Calculated properties

LAK on r²SCAN geometries run on amorphous gallium-zinc oxide (2:1 Ga:Zn), Ga atom (neighbours O at 1.87, 1.88 and 1.88 Å; H at 1.66 Å; nearest metal Zn at 2.90 Å; 1.66 Å from the defect) at an O vacancy holding one H (charge 0; as H on metal; the missing O was bonded to 2 Ga and 1 Zn; nearest metals Ga at 1.7 Å, Ga at 2.1 Å, Zn at 2.2 Å, Ga at 3.1 Å and Ga at 3.3 Å) (remark: a learned potential made the glass; it may ionize in a larger cell; this form is never the stable one in HSE06) finished: l = 0 component of the spin population in the atom's PAW augmentation sphere = -0.003 electrons, atomic p spin population (PAW sphere) = -0.002 electrons, d contribution to the atomic spin moment inside the PAW sphere = 0.004 electrons
binary-encounter-Bethe (BEB) theory on Hartree-Fock orbitals with an ωB97M-V threshold run on gaseous PCl2(OtBu), name: (tert-butoxy)dichlorophosphine (remark: not checked against measurements) finished: Maxwellian electron-impact ionization rate coefficient at T_e = 2 eV = 3.1e-16 m³/s, Maxwellian electron-impact ionization rate coefficient at T_e = 3 eV = 2.9e-15 m³/s, Maxwellian electron-impact ionization rate coefficient at T_e = 5 eV = 2.2e-14 m³/s, Maxwellian electron-impact ionization rate coefficient at T_e = 10 eV = 1.3e-13 m³/s
r²SCAN+rVV10//rev-vdW-DF2 run on AlFI3/Al3Ti(110) (Al-terminated) (remark: the same calculation in rev-vdW-DF2 missed its lab check) finished: formation energy (reference phases: Al(s), HF(g), HI(g), H2(g)) = -6.42 eV
rev-vdW-DF2 run on reaction cyclo[CH(SiH2)CHCHCHCH]* → (Cp)* + SiH2* on Ni/Si-terminated NiSi(111) (remark: this method missed its lab check; further bonds break past the saddle) finished: forward barrier E_a,fwd, referenced to the adsorbed reactant = 0.39 eV
ωB97M-V/SMD//B3LYP-D4 run on the aqueous cleavage of the Si-Si bond of SiH2(OH)-SiH3 (a cluster model of silicon) by HF2⁻, 3 further explicit waters, etchant at 1 mol/L, associative path (remark: this method missed its lab check) finished: Gibbs free energy barrier at 25 °C (largest rise from the reactants or any preceding minimum) = 60.1 kJ mol⁻¹, per-bond log10 TST rate (rate in s⁻¹) for 1 M etchant at T = 25 °C = 2.3, decimal logarithm of the second-order Eyring rate coefficient per bond in dm³ mol⁻¹ s⁻¹ at 25 °C and infinite dilution = 2.3
r²SCAN on r²SCAN+rVV10 geometries run on adsorbate-free Cu(111), Cl atom (bonded to Al) of intact adsorbed AlCl3, surface coverage 1.14 nm⁻² finished: Bader effective charge of chlorine in the ground state = -0.79 e, Bader charge of Cl with the core hole (hole charge included) = -0.05 e, Bader electrons gained by the adsorbate upon core-hole creation (overestimates the charge transfer) = 0.55
DFT (r2SCAN) run on amorphous indium gallium zinc oxide with an atomic ratio of In:Ga:Zn = 2:1:2, Zn atom (bonded to 4 O; 3.74 Å from the defect) at an O vacancy holding one H (charge +1; as H on metal; the missing O was bonded to 1 In, 1 Ga and 1 Zn; nearest metals Ga at 1.6 Å, Zn at 2.0 Å, In at 2.4 Å, Zn at 3.5 Å and Zn at 3.7 Å) (remark: such values missed their lab check; a learned potential made the glass) finished: C_Q(⁶⁷Zn) = -21.5 MHz, asymmetry parameter of the nuclear quadrupole interaction = 0.55
transition-state theory on r²SCAN+rVV10 run on amorphous SiO2 with 4.1 OH per nm², SnCl4 adsorbed, 1.45 nm² cell, gas at 10 Pa (remark: not checked against measurements; one patch of a glass that a learned potential made; the slab has a lower form) finished: common logarithm of the fraction of sites occupied by the intact molecule at equilibrium at 250 °C, disregarding reactions = -6.4
RPBE//r²SCAN+rVV10 run on bare GaN(10-10), etch step COF2(g) → COF (on 1 Ga and 1 N) + F (on 1 Ga) (COF2 breaking its C-F bond), 0.99 nm² cell (remark: not checked against measurements; a barrierless path may exist; the path starts from an adduct; the saddle covers only a later part of the step; the saddle covers only part of the step) finished: reverse activation barrier = 2.00 eV
ωB97M-V//ωB97X-D3(BJ) run on the gas-phase dissociation GaCl2(OCH2CF3)⁺ → GaCl2 + OCH2CF3⁺ (rearranged) (remark: not checked against measurements) finished: D(0 K) = 1.23 eV
r²SCAN on PBEsol geometries run on cubic rhodium (Rh) (Fm-3m), W_Rh at the 60° 1/2⟨110⟩ dislocation, b = 1/2⟨110⟩, ξ ∥ ⟨110⟩, (111) glide plane, defect repeated periodically every 8.0 Å along the line (remark: this method missed its lab check in other metals) finished: segregation energy to the dislocation, sign chosen so that positive means attraction = 0.30 eV
DD-PBE0 on HSE06 geometries run on monoclinic zirconia (P21/c), F incorporated on the O sublattice neighboring interstitial H (F_O–H_i), charge +1, spin 1/2, on the O site with 3 Zr at a mean 2.09 Å, about C1 symmetry, nucleus: Zr with 7 O at 2.07 to 2.31 Å, 3.31 Å from the atom with the most spin (remark: this charge is never the stable one) finished: N↑ − N↓ in the atom's Voronoi cell = 0.056 electrons
HSE06-D3(BJ)//r²SCAN+rVV10 run on a-HfO2 with a surface OH coverage of 6.7 per nm², reaction [C4H9N]H* + HfCp(NMe2)3 → [C4H9N]Hf(C5H5)(NMe2)2* + HNMe2 (HfCp(NMe2)3 = (cyclopentadienyl)tris(dimethylamido)hafnium) at a full inhibitor layer of butylamine (bound by BuNH2 + OH* → C4H10N* + H2O; 4.2 per nm²), cell footprint 1.19 nm² (remark: not checked against measurements; a higher saddle may lie on the way; one patch of a glass that a learned potential made) finished: saddle-point energy relative to the isolated reactants = 2.36 eV, activation energy from the adsorbed state = 3.20 eV
optB88-vdW//rev-vdW-DF2 run on the reaction O2* → 2 O* on Ru(0001) precovered with 2.9 tmm per nm², 1.02 nm² cell, tmm: trimethylenemethane (remark: the same calculation in rev-vdW-DF2 missed its lab check on clean surfaces' barriers; an adsorbed state may be short-lived; no saddle, as the path falls straight to the products; the top lies below the separated reactants or products) finished: activation energy along the proposed path, from the adsorbed reactant = -0.11 eV
hybrid DFT (HSE06) run on near-interface oxygen vacancy in a-ZrO2/a-SiO2, distance to interface 1 = 0.3 Å, in a-ZrO2, nearest neighbors 1 × Si, 1 × Zr (remark: one site in one model; a metastable level; this method missed its lab check) finished: +1/0 CTL referenced to the VBM of amorphous ZrO2 = 2.47 eV, E_CBM(a-ZrO2) − ε(+1/0) = 2.59 eV, +1/0 CTL referenced to the VBM of amorphous SiO2 = 3.24 eV, E_CBM(a-SiO2) − ε(+1/0) = 4.23 eV
B3LYP-D4/C-PCM run on the third transition state in the aqueous oxidation of the Ge-Ge bond of GeF3-GeH3 (a cluster model of germanium) by HO2⁻, 3 further explicit waters, etchant at 1 mol/L, multistep oxidation; at this point: Ge-O breaks and 2 H transfers finished: Ge–Ge distance to the leaving group = 2.457 Å, imaginary-mode frequency ν_i (magnitude) = 605 cm-1